TaIrRhIn (I-4m2), on the lattice of ZrIrRhIn; r2SCAN-L; electronic density of states near the Fermi level (within about 0.2 eV): 0.845 states/eV per atom; average vF: 2.300 10⁵ m/s